DFT results

crystal & space group & system & theory & calculated band gap E$_g$ [eV] & observed \\
\hline
KGaF4 & I4/mcm & - & HSE06@PBE & 6.93 & - \\
orthorhombic SiO$_2$ (silica) & Cmcm, No. 63 & (100) plane strained biaxially by +1%, remaining dimensions unchanged & HSE06@PBE & 7.22 & unstrained SiO2 (α-quartz, P3121): band gap = 8.9 eV \\